[PET-OMat-S (machine-learned potential)] GaSc3N4 (P-43m): polycrystalline longitudinal elastic wave velocity v_l = 7.377 km s⁻¹, isotropic aggregate V_S = 3.611 km s⁻¹, Debye temperature derived from elastic moduli = 501.8 K
[GGA-PBE] cubic potassium hexabromostannate (Fm-3m), -0.5% biaxial strain in the (110) plane: calculated E_g^dir = 1.200 eV
[r²SCAN] Ga3InN4 (Cm): direction-averaged hole mass m_h (harmonic mean) = 0.390 mₑ
[GGA-PBEsol] FeNiO2 (P4/mmm), -2.25% biaxial strain in the (001) plane, other dimensions held: net magnetization = 1.3 μB/atom